Calculated properties

Within r2SCAN, hexagonal La3CoGa5 (space group P-62m) is found to have an average Bader volume of La of 22.9 Å3, an average Bader volume of Co of 17.3 Å3 and an average Bader volume of Ga of 22.4 Å3. Within r2SCAN, orthorhombic HfTiCu4 (space group Cmmm) is found to have a worst-axis ρ0λ of 62.0 ×10⁻¹⁶ Ω m².